r2SCAN+rVV10//rev-vdW-DF2 predicts that Ru(CH2C(CH)CH2) adsorbed at the (100) face of RuAl with Al termination (remark: the same calculation in rev-vdW-DF2 missed its lab check) has a formation energy (against Ru(s), CH4(g) and H2(g)) of 5.77 eV.
optB88-vdW//rev-vdW-DF2 gives SiHCl2 adsorbed on Si-terminated ZrSi2(021) (axes c < a < b) (remark: the same calculation in rev-vdW-DF2 missed its lab check) a formation energy (against HCl(g), SiH4(g) and H2(g)) of -2.76 eV.
optB88-vdW//rev-vdW-DF2 gives cyclo[CH2CH2CH2CHCHCH]* on Ir(211) (remark: the same calculation in rev-vdW-DF2 missed its lab check) a formation energy (against CH4(g) and H2(g)) of 2.98 eV.
DFT (r2SCAN) predicts that interstitial H near the interface of amorphous Al2O3 on amorphous SiO2 (3.6 Å into the amorphous SiO2 from interface 2, bonded to 1 O at charge +1, bonded to 1 Si at charge -1, Fermi level at the VBM of amorphous Al2O3, against H2 molecules) (remark: one site in one model; a lower state of another sort isn't counted; not checked against measurements) has a formation energy (charge 0) of 2.27 eV.
optB88-vdW//rev-vdW-DF2 predicts that the CH2CNCH2/Cu(111) adsorption system (remark: the same calculation in rev-vdW-DF2 missed its lab check) has a formation energy (against CH4(g), NH3(g) and H2(g)) of 4.73 eV.
RPBE//rev-vdW-DF2 gives CHCHCCHCHC adsorbed on the silicon-terminated (021) face of the C49 polymorph of TiSi2 (a axis shortest, b axis longest) (remark: the same calculation in rev-vdW-DF2 missed its lab check; the surface itself rearranges) a formation energy (against CH4(g) and H2(g)) of 8.26 eV.
RPBE//rev-vdW-DF2 predicts that CH3CNCH* on the Ni-terminated δ-Ni2Si(100) surface (axes b < a < c) (remark: the same calculation in rev-vdW-DF2 missed its lab check) has a formation energy (against CH4(g), NH3(g) and H2(g)) of 5.03 eV.
rev-vdW-DF2 gives surface-bound SiHN(CH3)2 on silicon-terminated tetragonal MoSi2(112) (remark: this method missed its lab check; the surface itself rearranges) a formation energy (against CH4(g), NH3(g), SiH4(g) and H2(g)) of 0.31 eV.
optB88-vdW//rev-vdW-DF2 gives AlH(CH3)2Br on Al-terminated gamma-TiAl(110) (remark: the same calculation in rev-vdW-DF2 missed its lab check; a bond is so stretched that an adsorbate may be little more than its pieces; some starts fell apart, so it may be short-lived) a formation energy (against Al(s), HBr(g), CH4(g) and H2(g)) of -1.44 eV.
hybrid DFT (HSE06) gives an interface-adjacent O vacancy in the SiO2/4H-SiC(1-100) heterostructure (3.2 Å into the amorphous SiO2 from interface 2, at a site bonded to 2 Si, Fermi level at the VBM of 4H-SiC, against O2 molecules) (remark: one site in one model; not converged with the cell's size; not checked against measurements) a formation energy (charge +2) of 5.98 eV.
optB88-vdW//rev-vdW-DF2 predicts that C(ads) on Al3Sc(111) with Al/Sc termination and 13.8 N(ads) per nm² already present (1.16 nm² cell) (remark: the same calculation in rev-vdW-DF2 missed its lab check on clean surfaces; the surface itself rearranges; the layer rearranges into a higher form than its reference, and a lower one may exist; an adsorbed atom has sunk below the surface; an adsorbed state may be short-lived; the layer has a lower arrangement that the search missed; the layer is metastable) has a formation energy (against CH4(g) and H2(g)) of 2.56 eV and a change in adsorption energy from the clean surface (positive if weaker) of 1.32 eV.
rev-vdW-DF2 gives CH3N(CH)CH2CN(CH)CH3(ads) on CoAl(110) with Al/Co termination (remark: this method missed its lab check) a formation energy (against CH4(g), NH3(g) and H2(g)) of 6.50 eV.
rev-vdW-DF2 predicts that SiHI on the Si-terminated (10-12) surface of TaSi2 (remark: this method missed its lab check) has a formation energy (against SiH4(g), HI(g) and H2(g)) of -1.76 eV.
DD-PBE0 predicts that chlorine incorporated in place of oxygen in an amorphous In-Ga-O network (In-to-Ga ratio of 1 to 1) (at an O site originally bonded to Ga at 2.02 Å, In at 2.09 Å, In at 2.17 Å, In at 2.33 Å, Fermi level at the conduction band minimum, against ½Cl2 and ½O2) (remark: a learned potential made the glass; not checked against measurements; one site in one model; the ion has left its site, so it's more like an interstitial near a neutral vacancy) has a formation energy (charge -1) of 2.30 eV.
HISS gives interstitial O in amorphous In-Zn-O with an In/Zn atomic ratio of 5/1 (at a site where it rests at charge 0 as a peroxide ion, with O bonded to In at 2.19 Å, In at 2.20 Å, In at 2.64 Å, and O bonded to In at 2.13 Å, In at 2.29 Å, Fermi level at the conduction band minimum, against ½O2) (remark: a learned potential made the glass; not checked against measurements, and a related check on crystals missed; one site in one model; includes a lasting rearrangement of the glass) a formation energy (charge 0) of 0.56 eV.
hybrid DFT (HSE06) gives near-interface H interstitial in GeO2/Ge(001) (1.7 Å into the amorphous GeO2 from interface 1, bonded to 1 O at charge +1, bonded to 1 H at charge -1, Fermi level at the VBM of Ge, against H2 molecules) (remark: one site in one model; not checked against measurements) a formation energy (charge +1) of -0.05 eV.
optB88-vdW//rev-vdW-DF2 predicts that CH3CC(ads) on NiAl(110) with Al/Ni termination (remark: the same calculation in rev-vdW-DF2 missed its lab check) has a formation energy (against CH4(g) and H2(g)) of 3.50 eV.
rev-vdW-DF2 predicts that adsorbed Mo(NH)(OH)Cl2 on β-phase Mo2N(001) with a mixed Mo–N termination (remark: this method missed its lab check; the program warned about an electronic state) has a formation energy (against Mo(s), HCl(g), NH3(g), H2O(g) and H2(g)) of -5.14 eV.
rev-vdW-DF2 predicts that CH2CHCHC(ads) on RhAl(110) with Al/Rh termination (remark: this method missed its lab check) has a formation energy (against CH4(g) and H2(g)) of 4.74 eV.
DD-PBE0 predicts that chlorine incorporated in place of oxygen in an amorphous In-Zn-O network (In-to-Zn ratio of 1 to 3) (at an O site originally bonded to Zn at 1.92 Å, Zn at 1.96 Å, Zn at 1.99 Å, Zn at 2.02 Å, Fermi level at the conduction band minimum, against ½Cl2 and ½O2) (remark: a learned potential made the glass; not checked against measurements; one site in one model; includes a lasting rearrangement of the glass) has a formation energy (charge +1) of 0.83 eV.
RPBE//rev-vdW-DF2 predicts that the CH3CH2CH2CH/Ru(0001) adsorption system (remark: the same calculation in rev-vdW-DF2 missed its lab check) has a formation energy (against CH4(g) and H2(g)) of 3.40 eV.
DFT (r2SCAN) predicts that H at an interstitial site in amorphous In-Ga-Zn oxide (In:Ga:Zn = 2:2:1 at. ratio) (mean over sites, Fermi level at the conduction band minimum, against ½H2) (remark: a learned potential made the glass; not checked against measurements) has a formation energy (charge +1) of -0.90 eV and a formation energy (charge -1, counting only the hydride at -1) of 1.31 eV.
DD-PBE0 predicts that one N atom replacing one O atom in amorphous In-Ga-Zn oxide (In:Ga:Zn atomic ratio 3:2:1) (at an O site originally bonded to Ga at 1.87 Å, Zn at 2.04 Å, Zn at 2.09 Å, In at 2.10 Å, Fermi level at the conduction band minimum, against ½N2 and ½O2) (remark: a learned potential made the glass; not checked against measurements, and a related check on crystals missed; a single hole may be bound too weakly; one site in one model) has a formation energy (charge 0) of 5.15 eV.
DD-PBE0 gives an interstitial N2 molecule in amorphous In-Ga-Zn oxide (In:Ga:Zn = 5:1:6) (at a site beside a void where it rests at charge 0 as an N2 molecule, with N bonded to Zn at 2.42 Å, and N bonded to Zn at 2.31 Å, Fermi level at the conduction band minimum, against N2 gas) (remark: a learned potential made the glass; not checked against measurements; without dispersion; one site in one model) a formation energy (charge 0) of 1.59 eV.
DFT (r2SCAN) gives self-trapped holes (peroxide, charge state +2) in amorphous In-Zn-O (In:Zn = 1:5) (on atoms within a few Å of an O site at the top of the valence band, originally bonded to Zn at 1.89 Å, Zn at 1.91 Å, Zn at 1.93 Å, Fermi level at the conduction band minimum, against the perfect film) (remark: a learned potential made the glass; not checked against measurements, and a related check on crystals missed; one site in one model; the holes would rather be in the valence band) a formation energy (charge +2) of 2.78 eV.
rev-vdW-DF2 gives Ti(CH3CH(CH2)CH3)Cl3/Al3Ti(110) (Al-terminated) (remark: this method missed its lab check) a formation energy (against Ti(s), CH4(g), HCl(g) and H2(g)) of -3.33 eV.
hybrid DFT (HSE06) predicts that self-trapped holes (peroxide, charge state +2) in amorphous Ga-Zn-O (Ga:Zn = 2:1) (on atoms within a few Å of an O site at the top of the valence band, originally bonded to Ga at 1.82 Å, Zn at 1.90 Å, Zn at 1.93 Å, Fermi level at the conduction band minimum, against the perfect film) (remark: a learned potential made the glass; not checked against measurements, and a related check on crystals missed; one site in one model) has a formation energy (charge +2) of 5.10 eV.
DFT (r2SCAN) predicts that the +2 charge state of the peroxide created when holes self-trap in an amorphous InGaZnO4 model cooled at 270 K/ps (on atoms within a few Å of an O site at the top of the valence band, originally bonded to Ga at 1.82 Å, Zn at 1.86 Å, In at 2.24 Å, Fermi level at the conduction band minimum, against the perfect film) (remark: a learned potential made the glass; not checked against measurements, and a related check on crystals missed; one site in one model; the holes would rather be in the valence band) has a formation energy (charge +2) of 3.46 eV.
optB88-vdW//rev-vdW-DF2 predicts that PO(ads) on IrAl(110) with Al/Ir termination (remark: the same calculation in rev-vdW-DF2 missed its lab check) has a formation energy (against H2O(g), PH3(g) and H2(g)) of -1.77 eV.
rev-vdW-DF2 predicts that the CHCHCCH/Rh(211) adsorption system (remark: this method missed its lab check) has a formation energy (against CH4(g) and H2(g)) of 3.51 eV.
RPBE//rev-vdW-DF2 gives MoF on C-precovered Mo(110) (10.7 C/nm²) (1.12 nm² cell) (remark: the same calculation in rev-vdW-DF2 missed its lab check on clean surfaces; the surface itself rearranges; the layer rearranges into a lower form than its reference; the layer has a lower arrangement that the search missed; may include a further rebuilding of the surface) a formation energy (against Mo(s), HF(g) and H2(g)) of -1.87 eV and a change in adsorption energy from the clean surface (positive if weaker) of -1.53 eV.
DD-PBE0 predicts that interstitial O in amorphous In-Ga-O with an In/Ga atomic ratio of 2/1 (at a site where it rests at charge 0 as a peroxide ion, with O bonded to Ga at 1.90 Å, In at 2.28 Å, and O bonded to Ga at 1.89 Å, In at 2.48 Å, Fermi level at the conduction band minimum, against ½O2) (remark: a learned potential made the glass; not checked against measurements, and a related check on crystals missed; one site in one model) has a formation energy (charge 0) of 0.80 eV and a formation energy (charge -2) of -1.19 eV.